First-principles data

r²SCAN gives Sc3In3TiSe8 (scandium indium titanium selenide) in R-3m a bulk modulus B of 38 GPa.
rVV10 gives Hf2SnV2Se10 (hafnium tin vanadium selenide) in P-3m1 an enthalpy of formation of -0.78 eV per atom.
GGA-PBEsol gives BaAg2IrF8 (barium silver iridium fluoride) in P2/m an enthalpy of formation of -1.88 eV per atom.
r²SCAN predicts that Fe2PdAlC (iron palladium aluminum carbide) in P4/mmm (remark: doubtful) has a bulk modulus B of 170 GPa.
PET-OMat-S (machine-learned potential) predicts that Ti5Ga2N3 in R-3m (at 4 GPa) has a V/N of 12.2 Å^3/atom.
PET-OMat-S (machine-learned potential) predicts that Mn5Fe4Ni in P4/mmm has a bulk modulus B of 167 GPa.
SOGGA predicts that Cs2NbBr4I2 in I4/mmm (on the lattice of Rb2NbBr4I2) has a calculated band gap of 0.00 eV.
PET-OMat-S (machine-learned potential) predicts that Zr5In2N3 in R-3m has a bulk modulus B of 136 GPa.